{"formula": "bare Cu(100) following oxygen adsorption, 11.8 × 10¹⁴ cm⁻² O added", "case": "A = 1.01 nm² per surface cell", "xc": "r²SCAN+rVV10", "remark": "a rebuilt layer, which a real surface needn't reach; from a provisional projection", "ICOHP(O-Cu), mean for added O bonded to 4 Cu [eV]": -2.40, "average covalent bond order ICOBI between O and Cu for newly added O bonded to 4 Cu": 0.29}